Simulation summary

## Ag₈Cd₄FeSn₃Se₁₂S₄ (Cm, no. 8)
r²SCANh results
net spin moment: 0.12 μ_B/atom

## Rh₃S₈ (R3̄, no. 148)
r2SCAN results
net spin moment: 0.00 μ_B/atom

## CaLaCrTiO6 (Pc)
r2SCAN results
net spin moment: 0.00 μ_B/atom

## Ta₄GeB (P4/mcc, no. 124)
r2SCAN results
net spin moment: 0.00 μ_B/atom

## Lu7Ni2Te2 (Imm2)
PBEsol results
net spin moment: 0.00 μ_B/atom

## PbSbO2Cl (Cmcm)
r²SCAN+rVV10 results
net spin moment: 0.00 μ_B/atom

## Bi₁₄PdBr₁₆ (P1̄, no. 2)
r²SCAN+rVV10 results
net spin moment: 0.00 μ_B/atom

## Y₁₆AlSi₃₁ (Fmm2, no. 42)
r2SCAN results
net spin moment: 0.00 μ_B/atom